{"formula": "zirconium triselenide", "sg": "P21/m", "case": "+1.5% biaxial strain parallel to (001)", "xc": "rVV10", "E_strained − E_unstrained [meV/atom]": 3.854, "mean biaxial stress (tension positive) [GPa]": 1.622}
{"formula": "ordered In0.4Ga0.2Al0.4P", "sg": "I-4m2", "case": "strained +0.75% in shear between [110] and [001]", "xc": "PBEsol", "E_strained − E_unstrained [meV/atom]": 0.204, "τ_shear [GPa]": 0.392}
{"formula": "Hf3Fe2Ni", "sg": "P4/mmm", "case": "+3% [100] uniaxial strain", "xc": "OFR2", "remark": "doubtful", "E_strained − E_unstrained [meV/atom]": 9.820}
{"formula": "V5Mo", "sg": "P-3m1", "case": "+1.2% biaxial strain in the (0001) plane", "xc": "PBEsol", "remark": "doubtful", "E_strained − E_unstrained [meV/atom]": 1.678}
{"formula": "zinc monoxide", "case": "-1% [1-100] uniaxial strain", "xc": "optB88-vdW", "E_strained − E_unstrained [meV/atom]": 0.417, "σ (uniaxial, tension positive) [GPa]": -1.158}
{"formula": "L12 FePt3", "sg": "Pm-3m", "case": "+1.5% uniaxial strain along [110]", "xc": "MACE-MPA-0 (machine-learned potential)", "remark": "not the ground state", "E_strained − E_unstrained [meV/atom]": 2.621, "σ (uniaxial, tension positive) [GPa]": 3.591}
{"formula": "ordered Sc0.75Al0.25N", "sg": "C2/m", "case": "+1.5% biaxial strain parallel to (001)", "xc": "r²SCAN", "E_strained − E_unstrained [meV/atom]": 6.477, "mean biaxial stress (tension positive) [GPa]": 6.529}
{"formula": "Rb2CaCl2I2", "sg": "I4/mmm", "case": "(001) plane strained biaxially by +2%, remaining dimensions unchanged", "xc": "PET-MAD-S 1.6 (machine-learned potential)", "E_strained − E_unstrained [meV/atom]": 4.542, "mean biaxial stress (tension positive) [GPa]": 0.892}
{"formula": "ScRhTe", "sg": "F-43m", "case": "+2.25% biaxial strain parallel to (001)", "xc": "optB86b-vdW", "E_strained − E_unstrained [meV/atom]": 11.09, "mean biaxial stress (tension positive) [GPa]": 3.860}
{"formula": "ordered In0.5Ga0.5P0.5Sb0.5", "sg": "Pmm2", "case": "+1% biaxial strain parallel to (100)", "xc": "PBEsol", "E_strained − E_unstrained [meV/atom]": 1.944, "mean biaxial stress (tension positive) [GPa]": 1.203}
{"formula": "NaBiHf2O6", "sg": "R3", "case": "+3% [11-20] uniaxial strain", "xc": "r²SCAN", "E_strained − E_unstrained [meV/atom]": 7.154, "σ (uniaxial, tension positive) [GPa]": 5.733}
{"formula": "GeSi10C", "sg": "P3m1", "case": "-1% biaxial strain parallel to (0001)", "xc": "GFN1-xTB (tight binding)", "E_strained − E_unstrained [meV/atom]": 2.678, "mean biaxial stress (tension positive) [GPa]": -2.116}